Calculated properties

polar orthorhombic (Pca21) ZrO2 with Yb on 12.5% of the cation sites and compensating vacancies on 3.12% of the O sites, stress-free, one quasi-random Zr28Yb4O62 cell by r2SCAN+rVV10 -> average Born effective charge of Yb 3.89 e, average Born effective charge of Zr 5.32 e, average Born effective charge of O -2.65 e
ZrO2 with the monoclinic P21/c structure, Yb acceptors on 18.8% of the cation sublattice, O-site vacancies (4.69%) providing charge compensation, zero stress, one Zr26Yb6O61 special quasirandom structure (SQS) by r2SCAN+rVV10 (remark: the monoclinic phase is strongly distorted) -> average Born effective charge of Yb 3.84 e, average Born effective charge of Zr 5.20 e, average Born effective charge of O -2.59 e